Formula  System  Theory  Remark  Result
fluorinated rutile SnO2(110) surface (4.7 terminal F/nm², 4.7 bridging F/nm²)  O atom (in Cl2MoO2; bonded to Mo, and to Sn of the surface) of reacted MoO2Cl2 (turned into Cl2FMoO2 (with F from the slab, on F and Sn)), coverage 0.78 per nm²  r2SCAN+rVV10  other products may be lower  bond length d(O-Mo) 1.86 angstrom; adsorbate–substrate bond distance d(O–Sn) 1.95 angstrom; height h above the top non-H atom of the adsorbate-free slab 0.1 angstrom
amorphous indium gallium zinc oxide with an atomic ratio of In:Ga:Zn = 1:4:1  O atom (bonded to 2 Ga and 1 Zn; 2.69 Å from the defect) at an O vacancy holding one H (charge +1; as H on metal; the missing O was bonded to 1 In and 2 Ga; nearest metals Ga at 1.8 Å, Ga at 1.9 Å, In at 2.4 Å, Ga at 3.2 Å and Ga at 3.5 Å)  HSE06 on r2SCAN geometries  such values missed their lab check; a learned potential made the glass  C_Q (e²qQ/h) of ¹⁷O -5.31 MHz